Simulation summary

| Compound | Space group | System | Theory | Result |
|---|---|---|---|---|
| rhombohedral MnKBr$_6$ | No. 148 | in the unit cell of KReBr$_6$ | r²SCAN | mean nearest-neighbour distance 2.564 angstrom; ⟨d⟩ from the Mn site to its 6 NNs 2.431 angstrom |
| BiN2F5 | Immm | +3% biaxial strain in the (100) plane, other dimensions held | HSE06+D3 | mean nearest-neighbour distance 1.766 angstrom; shortest Bi–X distance (X in the first shell) 1.958 angstrom; longest center-to-vertex distance in the Bi coordination polyhedron 2.136 angstrom |
| hexagonal Zn$_3$Ce$_5$ | No. 193 | in the unit cell of La$_5$Zn$_3$ | PBEsol | mean nearest-neighbour distance 3.124 angstrom; mean first-shell distance ⟨R⟩ for the Ce site 3.180 angstrom |
| cubic AlHf$_3$ | No. 223 | in the unit cell of Nb$_3$Al | r²SCAN | mean nearest-neighbour distance 2.669 angstrom; ⟨d⟩ from the Hf site to its 14 NNs 3.012 angstrom |
| triclinic TiZrHf$_4$S$_2$Se$_{10}$ | No. 1 | (001)-plane biaxial strain: +3%, cell clamped out of plane | r2SCAN+D3(BJ) | mean nearest-neighbour distance 2.599 angstrom; shortest Zr–X distance (X in the first shell) 2.672 angstrom; longest center-to-vertex distance in the Zr coordination polyhedron 2.709 angstrom |
| trigonal Ag$_2$BaC$_2$O$_6$ | No. 147 | in the unit cell of PbAg$_2$C$_2$O$_6$ | r2SCAN+rVV10 | mean nearest-neighbour distance 1.581 angstrom; ⟨d⟩ from the Ba site to its 6 NNs 2.596 angstrom |
| Nb4SiC3 | P63/mmc | on the lattice of Nb4GaC3 | r²SCAN | mean nearest-neighbour distance 2.284 angstrom; ⟨d⟩ from the Si site to its 12 NNs 2.972 angstrom |
| tetragonal Ga$_5$InAg | No. 123 | (110)-plane biaxial strain: +2.4%, cell clamped out of plane | r²SCAN | mean nearest-neighbour distance 2.905 angstrom; shortest Ag–X distance (X in the first shell) 2.887 angstrom; longest center-to-vertex distance in the Ag coordination polyhedron 2.956 angstrom |
| C20H16Br4FeS8Se8 | P-1 | +1% uniaxial strain along [010], other dimensions held | rVV10 | mean nearest-neighbour distance 1.474 angstrom; shortest H–X distance (X in the first shell) 1.091 angstrom; longest center-to-vertex distance in the H coordination polyhedron 1.100 angstrom |
| orthorhombic Bi$_4$AuPd$_5$ | No. 71 | +1.5% [010]/[001] shear strain | r²SCAN | mean nearest-neighbour distance 2.803 angstrom; shortest Bi–X distance (X in the first shell) 2.792 angstrom; longest center-to-vertex distance in the Bi coordination polyhedron 3.026 angstrom |
| α-Li$_3$N | - | (0001)-plane biaxial strain: +2.4%, cell clamped out of plane | PBEsol | mean nearest-neighbour distance 2.029 angstrom; shortest N–X distance (X in the first shell) 1.925 angstrom; longest center-to-vertex distance in the N coordination polyhedron 2.134 angstrom |
| tetragonal Ni$_2$AuCuCo | No. 99 | (001)-plane biaxial strain: +1.6%, cell clamped out of plane | PBEsol | mean nearest-neighbour distance 2.509 angstrom; shortest Au–X distance (X in the first shell) 2.692 angstrom; longest center-to-vertex distance in the Au coordination polyhedron 2.741 angstrom |